Computed values

When a Be–H defect pair (Be$_\text{Si}$–H$_\text{i}$) in 4H-silicon carbide (4H polytype, charge 0, spin 1/2, on the quasi-cubic site of Si, about C1 symmetry, nucleus: C with 1 Be at 1.78 Å and 3 Si at 1.85 to 1.87 Å, 3.14 Å from the atom with the most spin) is calculated with DD-PBE0 on HSE06 geometries, the isotropic HFCC for ¹³C is 9.68 MHz, the anisotropic ¹³C HFC A$_{aniso}$ (A∥ = A$_{iso}$ + 2A_aniso) is 11.5 MHz and the net unpaired spin inside the atomic Voronoi polyhedron is 0.106 electrons.

We ran PBEsol on HSE06 geometries on a Be–H defect pair (Be$_\text{C}$–H$_\text{i}$) in cubic diamond (carbon) (charge 0, spin 1/2, about Cs symmetry, nucleus: C with 4 C at 1.53 to 1.55 Å, 2.42 Å from the atom with the most spin, mean of 2 alike) (remark: probably depends on the cell's size) and found that its isotropic HFCC for ¹³C is 8.84 MHz, its anisotropic ¹³C HFC A$_{aniso}$ (A∥ = A$_{iso}$ + 2A_aniso) is 3.91 MHz and its net unpaired spin inside the atomic Voronoi polyhedron is 0.027 electrons.